First-principles data

ZnMnO2 [Pna2_1, orthorhombic]; hybrid DFT (HSE06); computed least direct gap: 2.22 eV